Computed values

Calculations on a neutral Mn vacancy defect (site 1 of 2) in Mn2Nb (space group P63/mmc) (simulation box of 36 atoms) with r2SCAN yield an average DOS within approximately ±0.4 eV of the Fermi level of 1.302 states/eV per atom.
With PBEsol, we obtain for a Sr-for-Ba substitution in LaBaTe2 (space group R3m) (1 in every 7 substituted) a substitutional energy of 0.26 eV.
Calculations on Ga4Y (100) (space group Imma) (4.4 Å thick film) with r2SCAN+SOC yield a WF of 3.76 eV.
With r2SCAN, we obtain for a neutral Co-on-Al antisite defect (9-fold site) in Al5Co (space group I4/mcm) (24-atom supercell, Co-rich conditions) an energy of formation of 0.38 eV.